- O-precovered Ru(0001) (0.25 ML, hcp sites, 2×2), O atom (bonded to H and C; donating an H bond to O) of intact adsorbed tBuCOOH, coverage 0.99 per nm²: r2SCAN ΔSCF on r2SCAN+rVV10 geometries (remark: its lab check passed, but had no case like this) binding energy of the O 1s photoemission line (zero at the Fermi level, calibrated using one measured line) 533.24 eV
- amorphous InGaZnO4 of low density (4.75 g/cm³), Zn atom (bonded to 4 O; 1.66 Å from the defect) at an O vacancy (charge +2; the missing O was bonded to 1 In, 1 Ga and 1 Zn; nearest metals Zn at 1.7 Å, In at 2.3 Å, Ga at 2.3 Å, Ga at 3.3 Å and Zn at 3.5 Å): r²SCAN (remark: not checked against measurements; a learned potential made the glass; without the cell's charged background, about 0.2 eV higher per unit of positive charge; with the core hole its sign may differ) initial-state Zn 1s binding energy relative to the average for zinc in the defect-free film 0.73 eV, initial-state zinc 1s core-electron binding energy minus that of the same atom without the defect 0.30 eV
- beta-Ga2O3 (space group C2/m), C on O's site, charge +4, at a 4-fold site of Ga and a 3-fold site of O, C1 symmetry: HSE06 at r2SCAN's lattice (remark: further local modes may be missing) average C–O bond length (3 bonds of the defect C, 80-site supercell, single k-point) 1.281 angstrom
- SiO2 (space group P3121), α-quartz structure, in tension along [0001], other stresses relaxed: HSE06 on r2SCAN geometries (remark: past the first instability in r2SCAN; on a coarse k-mesh that may miss the band edges) Eg at the highest stress reached with r2SCAN 2.02 eV
- bare anatase TiO2(101), ordered monolayer of the thiol C11H24OS (R-SH → RS* + H*, R = 11-hydroxyundecyl, H* on a surface anion), 2.58 molecules per nm², 1 per cell: r2SCAN+rVV10 on rev-vdW-DF2 geometries (remark: not checked against measurements; protons moved, so the layer isn't quite the equation's product) per-molecule reaction energy ΔEr (from the uncoated surface and gaseous reactant, ΔEr < 0 favorable) -1.83 eV
- single Ru adatom on monolayer MoS2 under 3% of biaxial tension: transition-state theory on r2SCAN+rVV10 (remark: this method missed its lab check on barriers) hop frequency per pathway in the easiest direction at 25 °C 0.21 s⁻¹, hop frequency per pathway in the easiest direction at 100 °C 100 s⁻¹, hop frequency per pathway in the easiest direction at 250 °C 120000 s⁻¹, hop frequency per pathway in the easiest direction at 400 °C 6e+06 s⁻¹
- wurtzite Al0.75Sc0.25N with Ca on 2.08% of the cation sites and Zr on 2.08% of the cation sites, stress-free, one quasi-random Al34Sc12ZrCaN48 cell: DFT-LDA (remark: not checked against measurements) a-axis lattice parameter 3.226 angstrom, lattice parameter c 4.960 angstrom
- β-Si3N4 (space group P63/m), Mn on Si's site, charge +1, spin 1, about Cs symmetry, nucleus: Mn with 4 N at 1.74 to 1.78 Å, part of the defect and with the most spin: PBEsol on HSE06 geometries net spin within the atom's Voronoi cell 1.650 electrons
- helium–lead neutral-atom pair in isolation, lowest electronic state found, head-on collision, by centre-of-mass energy: scalar-relativistic PBE0 (remark: not checked against measurements; lacks spin-orbit coupling, which matters here) minimum interatomic separation R_min in a collision at 1 eV 1.821 angstrom, minimum interatomic separation R_min in a collision at 3 eV 1.547 angstrom, minimum interatomic separation R_min in a collision at 10 eV 1.247 angstrom, minimum interatomic separation R_min in a collision at 30 eV 0.983 angstrom, minimum interatomic separation R_min in a collision at 100 eV 0.709 angstrom
- gas-phase electron-impact dissociative ionization e + HOI → OH⁺ + I + 2e: r2SCAN-D4//ωB97X-D3(BJ) (remark: not checked against measurements) 0 K thermochemical limit for the reaction 14.93 eV
- tetragonal (P42/nmc) Hf0.5Zr0.5O2 with Ga on 12.5% of the cation sites and Ta on 12.5% of the cation sites, stress-free, one quasi-random Hf12Zr12Ga4Ta4O64 cell: r2SCAN+rVV10 (remark: this method missed its lab check) total energy difference with respect to the polar Pca2_1 polymorph -8.9 meV per formula unit
- dissociation of GeH(GeH3)⁺ into GeH and GeH3⁺ in the gas phase: ωB97M-V//ωB97X-D3(BJ) (remark: not checked against measurements) ΔE of dissociation at 0 K 2.01 eV
- adsorbed Au atom on an isolated single layer of 2D arsenic in the buckled honeycomb phase: rev-vdW-DF2 stable charge state at midgap Fermi level 0.00 e
- a free-standing (001) film of 8 cation layers cut from polar orthorhombic (Pca21) HfO2, polar axis c, with 2 H2O taken up on each face per 26 Å² cell, faces named by its polarization as cut: r2SCAN+rVV10 (remark: not checked against measurements; the film left that phase as it relaxed, and what it became depends on the search) relative change in interlayer spacing from the bulk value for cation layers 7 and 8 (layer 1 at the positive face of the polarisation) 10.4 %
- gas-phase dissociative electron attachment e⁻ + SiF3(NEt2) → SiF3⁻ + NEt2: ωB97M-V//ωB97X-D3(BJ) (remark: not checked against measurements) 0 K thermochemical limit for the reaction 2.02 eV
- gas-phase bond fission of SnH2(NH2) yielding SnH(NH2) + H: r2SCAN-D4//ωB97X-D3(BJ) (remark: not checked against measurements) ΔE_diss(0 K) 1.59 eV
- otherwise clean AlAs(110), reaction H* → H(g) (desorption of a radical) at a surface Al atom, a neighbouring As bears nothing, 1.36 nm² cell: HSE06-D3(BJ)//r2SCAN+rVV10 (remark: not checked against measurements) desorption energy 1.54 eV
- amorphous In-Ga-Zn oxide (In:Ga:Zn = 2:2:1), Ga atom (bonded to 4 O at 1.81 to 1.88 Å) (the lower in coupling of 2 such), defect-free, quenched sample 6: r²SCAN (remark: such values missed their lab check; a learned potential made the glass) ⁷¹Ga quadrupolar coupling constant C_Q -16.7 MHz, asymmetry parameter η of the electric field gradient tensor 0.48
- AlCl3 adsorbed on Al-terminated theta-CuAl2(001): r2SCAN+rVV10//rev-vdW-DF2 (remark: the same calculation in rev-vdW-DF2 missed its lab check on binding energies) adsorption free energy in the harmonic approximation at 200 °C and 10 Pa -0.57 eV, adsorption free energy in the harmonic approximation at 300 °C and 10 Pa -0.32 eV, adsorption free energy in the harmonic approximation at 400 °C and 10 Pa -0.08 eV
- H-terminated Ge(001)-(2×1) with a single As atom as the dimer partner of the first atom, reaction H* + H* → H2(g) (recombinative desorption) at neighbouring atoms of two dimers in one row (Ge-H and Ge-H), no H on As, 2.56 nm² cell: RPBE//r2SCAN+rVV10 (remark: not checked against measurements) overall reaction energy, products separated 0.97 eV, reaction energy to the adsorbed products, before desorption 1.01 eV, energy of desorption of the gaseous product -0.03 eV
- H-Ge(110) surface with each top Ge atom singly terminated, etch step (*Ge)(*GeH)2GeH + H2O(g) → (*GeH)2GeH(OH) + *GeH (H2O breaking the Ge-Ge back bond), 1.36 nm² cell: HSE06-D3(BJ)//r2SCAN+rVV10 (remark: its k-points omit Γ, so the gap may be too wide) theoretical band gap of the thin slab before the reaction step, including surface states 2.47 eV, pre-reaction highest occupied energy level of the slab with respect to vacuum -5.14 eV, lowest unoccupied level of the slab relative to the vacuum level before reaction -2.67 eV, theoretical energy gap Eg of the thin slab with its surface states after reaction, before product desorption 2.48 eV
- cobalt silicide CoSi2 (space group Fm-3m), point defect Cu_Si: r²SCAN Ω_rel (supercell size: 192 sites) 1.5 Å^3, d_min(defect–Co) 2.32 angstrom, Q_Bader(Cu), defect atom 0.09 e
- Al(dmap)Cl adsorbed on Al/Ni-terminated NiAl(110), dmap: 1-dimethylamino-2-propoxide: rev-vdW-DF2 adsorbate Al–N bond length 2.12 angstrom, length of the longest C-N bond within the adsorbed species 1.50 angstrom, adsorbate Al–Cl bond length 2.19 angstrom
- first transition state in the aqueous cleavage of the Si-O bond of SiF2-O in the ring SiF2O(SiH2O)2 (a cluster model of strained SiO2) by HF, 3 further explicit waters, etchant at 1 mol/L, associative path; at this point: Si-F forms and 2 H transfers: B3LYP-D4/C-PCM distance between the central Si and the leaving O 1.634 angstrom, magnitude of the imaginary vibrational frequency 198 cm^-1, Si···F distance for the bond being formed 2.266 angstrom, angle of the bond being formed to the leaving-group bond 81 °
- one Y atom on a free-standing 1H-MoS2 sheet with a MoS3 vacancy complex cut from the top side, three S neighbours of the missing Mo being absent: r2SCAN+rVV10 (remark: this method missed its lab check) E_ads at the most favorable site, referenced to the isolated atom, positive for binding 6.76 eV, energy at the penetration transition state, referenced to the free atom -6.07 eV, most favourable site energy per Y atom relative to bulk Y -2.43 eV, energy at the through-sheet saddle point with respect to bulk yttrium -1.74 eV, ΔE at the most stable site, relative to an adatom on the defect-free sheet -4.12 eV, energy at the top of the pass-through path measured from the adatom state on the pristine monolayer -3.43 eV
- reaction of H3PO4 with Si(OH)3–OSi(OH)3 (model compound for SiO2) that cleaves the Si–O linkage in aqueous solution, 3 further explicit waters, etchant at 1 mol/L, associative path: LC-ωPBE-D3(BJ)/SMD//B3LYP-D4 (remark: this method missed its lab check; the change with temperature is unreliable) common logarithm of the transition-state theory (TST) rate per bond per second in 1 molar etchant at 80 °C 0.1, common logarithm of the transition-state theory (TST) rate per bond per second in 1 molar etchant at 160 °C 0.3
- NbAl3 intermetallic (space group I4/mmm), D022 structure, in tension along [110], other stresses relaxed: r²SCAN transverse strain ε⊥ orthogonal to [001] and the load under an applied tensile strain of 15% -1.0 %, transverse strain ε⊥ orthogonal to [001] and the load under an applied tensile strain of 17.5% -1.1 %, transverse strain ε⊥ orthogonal to [001] and the load under an applied tensile strain of 20% -1.2 %, transverse strain ε⊥ orthogonal to [001] and the load under an applied tensile strain of 22.5% -1.3 %, transverse strain ε⊥ orthogonal to [001] and the load under an applied tensile strain of 25% -1.2 %
- amorphous phase of In-Ga-Zn-O with 2:1:3 cation stoichiometry, O atom (neighbours Ga at 1.90 Å (which has 5 O), In at 2.04 Å (5 O), In at 2.15 Å (6 O), Zn at 2.36 Å (4 O); 2.34 Å from the defect) at interstitial H (charge -1; as H on metal; nearest metals Zn at 1.6 Å, Zn at 1.7 Å, In at 2.9 Å, In at 3.1 Å and Zn at 3.3 Å): LAK on r2SCAN geometries (remark: such values missed their lab check; a learned potential made the glass; usually not the lowest form at this charge; the sign means little, as η is near 1) ¹⁷O QCC (C_Q) 3.94 MHz, asymmetry parameter η of the electric field gradient tensor 0.98
- V_O near the interfaces of a Hf0.5Zr0.5O2/SiO2 bilayer on Si(001), 3.7 Å into the amorphous Hf0.5Zr0.5O2 from interface 3, the second interface of SiO2 with Hf0.5Zr0.5O2, at a site bonded to 2 Hf + 1 Zr: HSE (remark: one site in one model; a metastable level; not converged with the cell's size; this method missed its lab check) Et − Ev (+1/0), Si 0.53 eV, EC − Et (+1/0, Si) 0.59 eV, thermodynamic transition level ε(+1/0) relative to the valence band maximum of amorphous Hf0.5Zr0.5O2 3.77 eV, CTL (+1/0) depth below the a-Hf0.5Zr0.5O2 CBM 1.54 eV, thermodynamic transition level ε(+1/0) relative to the valence band maximum of amorphous SiO2 4.39 eV, CTL (+1/0) depth below the a-SiO2 CBM 3.08 eV
- clean (0001) surface of cobalt in comparison with amorphous SiO2 bearing 4.1 OH per square nanometer, initial uptake of tricarbonyl(trimethylenemethane)ruthenium after the inhibitor 3-hexyne (100 Pa; a full layer wherever it stays), precursor at 10 Pa: transition-state theory on r2SCAN+rVV10 (no better than guessing on published processes) (remark: this method missed its lab check on sticking probabilities; first steps on ideal surfaces, not a film's selectivity; one patch of a glass that a learned potential made; the reference surface relaxed to a lower form; the slab has a lower form; this approach missed its lab check on selectivity; uptake on Co(0001) is rough) log10 of the uptake selectivity for Co(0001) over SiO2 (ratio of rates) at 150 °C -21.0
- gaseous Ir(O2CH)2⁻, singlet, anion of: bis(formato)iridium: ωB97M-V//ωB97X-D3(BJ) (remark: a ground state's spin is unsure) ΔE(singlet → triplet) excluding zero-point energy 0.10 eV
- N-covered Cu(100) at a coverage of 15.8 N atoms/nm², starting from the clean surface, removal of one surface atom as Cu(g), 1.01 nm² cell: r2SCAN+rVV10 (remark: not checked against measurements; a rebuilt layer, which a real surface needn't reach; an upper bound) ΔE_removal at the most favorable site found, with any ligands drawn from the surface 4.87 eV